Computed values

r2SCAN meta-GGA gives GdGe₂₆Si₂₆Sb (R3m) a largest local moment of 7.00 Bohr magnetons, a Js of 0.00 T and a lowest energy among non-FM spin configurations, referenced to FM of -2 meV per magnetic atom.
r²SCAN+U gives Mo₂Y₂O₇ (I4₁/a) a largest local moment of 1.15 Bohr magnetons, a Js of 0.34 T and a lowest energy among non-FM spin configurations, referenced to FM of 10 meV per magnetic atom.
r²SCAN+rVV10 predicts that Al₁₆In₁₆MoSb₃₁ (Cmm2) has a largest local moment of 1.98 Bohr magnetons, a Js of 0.00 T and a lowest energy among non-FM spin configurations, referenced to FM of -2 meV per magnetic atom.
r²SCAN+U predicts that Mn₃CuO₇ (P1̄) has a largest local moment of 2.62 Bohr magnetons, a Js of 0.82 T and a lowest energy among non-FM spin configurations, referenced to FM of 6 meV per magnetic atom.
r2SCAN meta-GGA predicts that Mg2Ni4Ir9Cu5 (R3m) has a largest local moment of 0.40 Bohr magnetons, a Js of 0.01 T and an abs((N_↑ − N_↓)/(N_↑ + N_↓)) at EF of 7 %.
r2SCAN meta-GGA predicts that InNi₅Te₂ (I4/mmm) (remark: the magnetic order is undecided) has a largest local moment of 0.24 Bohr magnetons, a Js of 0.00 T, an abs((N_↑ − N_↓)/(N_↑ + N_↓)) at EF of 0.00 % and a lowest energy among non-FM spin configurations, referenced to FM of -1 meV per magnetic atom.
r2SCAN meta-GGA predicts that RuK₄Sb₃F₂₄ (Pmmm) (remark: the magnetic order is undecided) has a largest local moment of 1.62 Bohr magnetons, a Js of 0.07 T and a lowest energy among non-FM spin configurations, referenced to FM of -1 meV per magnetic atom.
r2SCAN meta-GGA gives Mn2CoNiGe2 (P21/m) a largest local moment of 3.69 Bohr magnetons, a Js of 1.19 T, an abs((N_↑ − N_↓)/(N_↑ + N_↓)) at EF of 24 % and a lowest energy among non-FM spin configurations, referenced to FM of 7 meV per magnetic atom.
r2SCAN meta-GGA predicts that Ni₇Ge (Fm3̄m) has a largest local moment of 0.88 Bohr magnetons, a Js of 0.51 T, an abs((N_↑ − N_↓)/(N_↑ + N_↓)) at EF of 68 % and a lowest energy among non-FM spin configurations, referenced to FM of 33 meV per magnetic atom.
r²SCAN+U+rVV10 predicts that ReMnSbO₇ (P3̄) has a largest local moment of 4.20 Bohr magnetons, a Js of 0.00 T and a lowest energy among non-FM spin configurations, referenced to FM of -5 meV per magnetic atom.
r2SCAN meta-GGA predicts that V₁₉S₃₆ (P1) has a largest local moment of 1.73 Bohr magnetons, a Js of 0.27 T and a lowest energy among non-FM spin configurations, referenced to FM of 5 meV per magnetic atom.
r2SCAN meta-GGA predicts that CaUB4C4 (P4/mnc) has a largest local moment of 2.27 Bohr magnetons, a Js of 0.00 T, an abs((N_↑ − N_↓)/(N_↑ + N_↓)) at EF of 0.00 % and a lowest energy among non-FM spin configurations, referenced to FM of -59 meV per magnetic atom.
r2SCAN meta-GGA gives Ru₂Ti₅O₂ (I4/mmm) a largest local moment of 0.58 Bohr magnetons, a Js of 0.00 T, an abs((N_↑ − N_↓)/(N_↑ + N_↓)) at EF of 0.00 % and a lowest energy among non-FM spin configurations, referenced to FM of -20.1 meV per magnetic atom.
r²SCAN+U gives orthorhombic CuGeO3 (Pmma) a largest local moment of 0.73 Bohr magnetons, a Js of 0.00 T and a lowest energy among non-FM spin configurations, referenced to FM of -15 meV per magnetic atom.
r2SCAN meta-GGA predicts that WTc4CoIr2 (Amm2) has a largest local moment of 1.29 Bohr magnetons, a Js of 0.00 T, an abs((N_↑ − N_↓)/(N_↑ + N_↓)) at EF of 0.00 % and a lowest energy among non-FM spin configurations, referenced to FM of -33 meV per magnetic atom.
r²SCAN+rVV10 gives CsBa2Pu2O6F (Cmcm) (remark: the magnetic order is undecided) a largest local moment of 3.50 Bohr magnetons, a Js of 0.42 T and a lowest energy among non-FM spin configurations, referenced to FM of 0.0 meV per magnetic atom.
r2SCAN meta-GGA gives ZnPt₅₀RuNi₂₆ (P3) (remark: the magnetic order is undecided) a largest local moment of 1.17 Bohr magnetons, a Js of 0.01 T, an abs((N_↑ − N_↓)/(N_↑ + N_↓)) at EF of 2 % and a lowest energy among non-FM spin configurations, referenced to FM of -43 meV per magnetic atom.
r2SCAN meta-GGA gives Gd₃GeO₅N (Cmc2₁) a largest local moment of 6.86 Bohr magnetons, a Js of 0.00 T and a lowest energy among non-FM spin configurations, referenced to FM of -4 meV per magnetic atom.
r²SCAN+rVV10 predicts that MoTaSn₂Be₄Ag₈Te₁₆ (P1) (remark: the magnetic order is undecided) has a largest local moment of 1.47 Bohr magnetons, a Js of 0.04 T and a lowest energy among non-FM spin configurations, referenced to FM of -1 meV per magnetic atom.
r2SCAN meta-GGA predicts that Cu5CdV2O12 (Pn-3) has a largest local moment of 0.82 Bohr magnetons, a Js of 0.06 T and an abs((N_↑ − N_↓)/(N_↑ + N_↓)) at EF of 100 %.
r²SCAN+rVV10 gives Al₂NiTe₄ (R3̄m) a largest local moment of 1.17 Bohr magnetons, a Js of 0.00 T and a lowest energy among non-FM spin configurations, referenced to FM of -81 meV per magnetic atom.
r2SCAN meta-GGA gives IrTiLa₂O₆ (P2₁/c) a largest local moment of 0.57 Bohr magnetons, a Js of 0.00 T and a lowest energy among non-FM spin configurations, referenced to FM of -3 meV per magnetic atom.
r2SCAN meta-GGA predicts that VZrSi (I4/mmm) has a largest local moment of 0.86 Bohr magnetons, a Js of 0.00 T, an abs((N_↑ − N_↓)/(N_↑ + N_↓)) at EF of 0.00 % and a lowest energy among non-FM spin configurations, referenced to FM of -11 meV per magnetic atom.
r²SCAN+U predicts that TiGdO₃ (Pnma) has a largest local moment of 6.83 Bohr magnetons, a Js of 1.18 T and a lowest energy among non-FM spin configurations, referenced to FM of -25 meV per magnetic atom. In experiments on TiGdO3 (Pnma), the saturation moment per atom is 1.16 μB (at high field, magnetization).